As measured, Te (P3121) has a bulk modulus of 23.3 GPa (298 K).
Q: What does PBE+D3(BJ) give for tellurium in No. 221?
A: The K0 is 58 GPa.

Task: estimate the PBE result for TaW2 in No. 69 (biaxially strained by +1.2% in the (001) plane) (remark: without LO-TO splitting).
Answer: highest phonon wavenumber at q = 0 (without LO–TO splitting) 188 cm-1